Simulation summary

compound  system  method  remark  desorption rate constant at 200 °C, log10(k/s⁻¹)  desorption rate constant at 300 °C, log10(k/s⁻¹)  desorption rate constant at 400 °C, log10(k/s⁻¹)
Mo(CO)6 adsorbate on the silicon-terminated (112) face of tetragonal-phase MoSi2  -  detailed balance with unit sticking on r2SCAN+rVV10//rev-vdW-DF2  the same calculation in rev-vdW-DF2 missed its lab check on binding energies; some starts fell apart, so it may be short-lived  12.0  13.1  13.8
molecularly adsorbed cyclohexa-1,3-diene on molybdenum (321)  chd: 1,3-cyclohexadiene  detailed balance with unit sticking on r2SCAN+rVV10//rev-vdW-DF2  the same calculation in rev-vdW-DF2 missed its lab check on binding energies  -17.8  -11.6  -7.3
NH3 adsorbed on Ru(0001)  -  detailed balance with unit sticking on optB88-vdW//rev-vdW-DF2  the same calculation in rev-vdW-DF2 missed its lab check on binding energies  3.9  5.8  7.2
SiO(ads) on Ir(211)  -  detailed balance with unit sticking on r2SCAN+rVV10//rev-vdW-DF2  the same calculation in rev-vdW-DF2 missed its lab check on binding energies  -32.6  -24.0  -18.0
BH2F(ads) on Rh(211)  -  detailed balance with unit sticking on RPBE//rev-vdW-DF2  the same calculation in rev-vdW-DF2 missed its lab check on binding energies; some starts fell apart, so it may be short-lived  -0.5  2.4  4.4